zinc-blende AlAs in F-43m, (001) plane strained biaxially by -3%, remaining dimensions unchanged | GFN1-xTB (tight binding) | strain energy Es 19.32 meV per atom | mean in-plane normal stress in the tension-positive convention -5.159 GPa
AlB2-type ScB2 | DFT-PBE | (ρλ)_ab 9.399 10⁻¹⁶ Ω m² | ρ0λ along c 11.44 10⁻¹⁶ Ω m²
InScZnO4 in R3m, uniaxially strained by -1.5% along [1-100] | DFT-PBEsol | reciprocal of the direction-averaged inverse hole effective mass 1.842 m₀ | strain energy Es 1.428 meV per atom | uniaxial stress σ (positive in tension) -2.147 GPa
AlTaO2Se2 in Cmmm | PW91 (remark: doubtful: it includes the strain energy of another functional's geometry) | enthalpy of formation -1.5 eV/atom
Eu2OTe in R-3m, uniaxially strained by +2.4% along [11-20] | DFT-PBE | cell parameter along the c axis 20.73 angstrom | density ρ 7.653 g/cc | mean nearest-neighbor separation 2.730 angstrom | shortest O–neighbor distance in the first coordination shell 2.590 angstrom | distance from oxygen to the furthest atom in its first coordination sphere 2.718 angstrom | ⟨ε⊥⟩ -0.772 %
SnSiO4 in I-4, -0.5% biaxial strain in the (110) plane | DFT-PBEsol | volume 18 Å³ per atom
Ga4PAs3 in Amm2 | GFN1-xTB (tight binding) | incompressibility 60 GPa
hcp Rh, at 6 GPa | DFT-PBEsol (remark: without LO-TO splitting) | ω_max(Γ) 268 cm⁻¹
MoReP2Cl2 in P-6m2, at 2 GPa | PBE+D3(BJ) | unit-cell edge length a 2.968 angstrom | cell parameter along the c axis 12.58 angstrom | density ρ 7.181 g/cc | mean nearest-neighbor separation 2.492 angstrom | shortest P–neighbor distance in the first coordination shell 2.455 angstrom | distance from phosphorus to the furthest atom in its first coordination sphere 2.455 angstrom
SbSBr in Pnma, biaxial ε∥ = +1.5%, (001) plane | PBE+D3(BJ) | total (electronic + ionic) dielectric constant 63
AgCrSe2 in R-3m | DFT-PBE (remark: doubtful) | electronic DOS in a window of about ±0.2 eV centered on the Fermi energy 0.100 states/eV per atom | near-EF spin polarization 90.15 %
Pb2Si2CGe3 in Cmm2 | DFT (LDA) | enthalpy of formation 0.4 eV/atom